Calculated properties

Compound; Space group; Method; Electronic mean free path ℓ at T = 300 K from r²SCAN, with any spin–orbit coupling correction included [nm]; Phonon-limited electrical resistivity at 300 K [μΩ-cm]
Sc2TiB4N; R3m, no. 160; phonons alone in r2SCAN, at 300 K; 13.5; 15.12